Calculated properties

Crystal, Space group, System, Theory, Remark, Result, measured
LiRbBr2, P4/nmm, -, GGA-PBEsol, doubtful, directional harmonic mean hole mass ⟨1/m_h*⟩⁻¹ 0.783 m_0, -
Sc2CrMn2Fe, C2/m, -, r²SCAN, doubtful, average Sc-site bond length (16 nearest neighbors) 3.061 angstrom, -
SnCdSe2, Pmmn, on the lattice of SnZnSe2, r²SCAN, doubtful, 589 nm extinction coefficient 1.879, -
PbCl2-type CaCl2, -, -, r²SCAN, -, low-frequency dielectric constant 13, "CaCl2 (deformed rutile, Pnnm): static permittivity = 10.5"
Sc2In2Y3N7, R3m, -, GGA-PBEsol, -, conduction-band effective mass 0.43 m_0, -
Sr4GeTe5, I4/mmm, cell parameters taken from Sr4SnTe5, GGA-PBEsol, doubtful, "average high-frequency dielectric constant 10.70; n_avg (long-wavelength limit, mean over directions) 3.272", -
PtRh7, Fm-3m, -, GGA-PBEsol, -, bulk modulus K 296 GPa, -
SnCu2MgTeSe3, Cm, -, r²SCAN, doubtful: the gap is so narrow that the bands may be inverted, conduction-band effective mass 0.06 m_0, -